Simulation summary

1. zinc-blende AlAs [F-43m], Sb on Al's site, with the pure elements as reservoirs: HSE06 (remark: not checked against measurements) defect formation energy with EF halfway between the VBM and CBM 2.73 eV, most stable charge state with the Fermi level at midgap 1 e, formation energy in the +2 charge state with the Fermi level at the valence band maximum 0.73 eV, formation energy in the +1 charge state with the Fermi level at the valence band maximum 1.69 eV, formation energy in the 0 charge state with the Fermi level at the valence band maximum 3.08 eV
2. an O vacancy near the interface of HfO2/SiO2 on Si(001), 4.5 Å into the amorphous HfO2 from interface 2, the first interface of SiO2 with HfO2, at a site bonded to 3 Hf: TASK (remark: one site in one model; a metastable level in HSE06; the glass itself may hold the carrier; a nearby site is lower; a lower state of another sort isn't counted; not converged with the cell's size; the same calculation in HSE06 missed its lab check) Fermi energy relative to the Si VBM at which charge states +1 and 0 are equally stable 0.84 eV
3. Cu vacancy on Al-terminated C2/m CuAl(11-1), β = 125° unit cell, top atoms displaced to the lowest-energy structure found in the original surface cell: PBEsol (remark: not checked against measurements; its lowest form is Al vacancy plus Al on Cu's site; this form of the face wouldn't be stable in equilibrium) effective formation energy E_f,eff at T = 300 °C, referenced to the stoichiometric bulk -0.08 eV
4. aniline/Pd(111) adsorption system with a clean substrate surface, 0.95 intact molecules per nm²: r2SCAN+rVV10 (remark: this method missed its lab check) binding energy to the surface (negative if bound) -2.65 eV
5. densified SiO2 glass, reaction Si-O + H2O → Si-OH + H-O of one molecule with one Si-O bond, single typical site, bond length 1.62 Å, target Si coordination: 4 O, leaving O coordination: 2 Si, bond angle at O: 137°, molecule alongside but not yet reacted: r2SCAN+rVV10 (remark: the glass is a bond-switching model; other bonds change too) distance between the attacked Si and the leaving O 1.62 Å, d(Si–O) between the attacked atom and the O from the molecule 4.53 Å, O(molecule)–H(transferred) distance 0.98 Å, distance between the leaving-group oxygen and the transferring hydrogen 4.65 Å
6. gas-phase dissociative electron attachment e⁻ + AsH2(OEt) → AsH(OEt)⁻ + H: CCSD(T)//ωB97X-D3(BJ) (remark: not checked against measurements) minimum energy thermochemically required for the reaction at 0 K 1.92 eV
7. monoclinic gallia, lithium-for-gallium substitution next to a missing oxygen atom (Li_Ga–V_O), charge-state-specific ground-state geometry: HSE06 (remark: not checked against measurements) double donor level (+1/+2) above Ev 0.64 eV, pressure coefficient of the (+2/+1) transition level relative to the valence band maximum -14 meV/GPa, pressure coefficient of the (+2/+1) transition level relative to the conduction band, as depth below the CBM 60 meV/GPa
8. gaseous TiClI, name: chloroiodotitanium: ωB97M-V//ωB97X-D3(BJ) (remark: not checked against measurements; probably a little low, as the bonds to iodine come out too short) vertical first electron affinity 1.25 eV